{"formula": "ScBiSe3", "sg": "P21/m", "case": "(010)-oriented surface, 7.9 Å film", "xc": "WC", "electron affinity [eV]": 4.22}
{"formula": "SrLa4Se5", "sg": "I4/mmm", "case": "(001)-oriented surface, 15.1 Å film", "xc": "r²SCAN+D3(BJ)", "remark": "doubtful: it includes the strain energy of another functional's geometry", "surface energy [J/m²]": 0.72}
{"formula": "pyrochlore Lu2Zr2O7", "xc": "OFR2", "electron effective mass [electron masses]": 0.56}
{"formula": "Hf4Ir3Zn", "sg": "I4/mmm", "case": "neutral B interstitial defect, 32-atom cell, from the pure elements", "xc": "r2SCAN", "formation energy [eV]": -0.35}